| formula | case | method | remark | result |
|---|---|---|---|---|
| gaseous Ru(allyl)I(CO)2 | name: (allyl)dicarbonyliodoruthenium | binary-encounter-Bethe (BEB) theory on G0W0 levels//ωB97X-D3(BJ) | not checked against measurements | total electron-impact ionization cross section at 10 eV 1.03 Å²; total electron-impact ionization cross section at 12 eV 2.91 Å²; total electron-impact ionization cross section at 15 eV 5.88 Å²; total electron-impact ionization cross section at 20 eV 11.0 Å²; total electron-impact ionization cross section at 30 eV 18.6 Å²; total electron-impact ionization cross section at 50 eV 24.3 Å² |
| HCl adsorbed on the Si-terminated NiSi₂(111) surface precovered with 10.4 Si atoms/nm² | 1.15 nm² of surface per periodic cell | r2SCAN+rVV10//rev-vdW-DF2 | the same calculation in rev-vdW-DF2 missed its lab check on clean surfaces | adsorption energy (negative if bound) -0.42 eV; change in adsorption energy from the clean surface (positive if weaker) -0.23 eV |
| amorphous Al2O3 on amorphous InGaZn4O7 | O atom (bonded to 3 Al at 1.85 to 1.94 Å; 5.0 Å from the defect's centre; 0.6 Å into the amorphous Al2O3 from the interface) at an O vacancy (charge +2; 1.0 Å into the amorphous InGaZn4O7 from the interface) in a stack | HSE06 ΔSCF | atoms' shifts narrowly missed their lab check; one small model of the interface; includes a wider rearrangement of the stack | core-level O 1s binding-energy shift (relative to the same atom without the defect) 1.14 eV |
| non-crystalline Ga-Zn oxide of metal composition Ga:Zn = 1:1 | O atom (of a hydroxyl; neighbours Zn at 1.96 Å (which has 4 O), Ga at 2.11 Å (5 O), Zn at 2.27 Å (5 O); H at 0.974 Å; 0.97 Å from the defect) at interstitial H (charge -1; as a hydroxyl; nearest metals Zn at 2.4 Å, Zn at 2.5 Å, Ga at 2.6 Å, Ga at 2.8 Å and Zn at 3.0 Å) | HSE06 ΔSCF on r2SCAN geometries | a learned potential made the glass; metals trap two of the electrons; includes a lasting rearrangement of the glass; without the cell's charged background, about 0.2 eV higher per unit of positive charge | core-level O 1s binding-energy shift (relative to its element's mean in the defect-free film) 0.55 eV |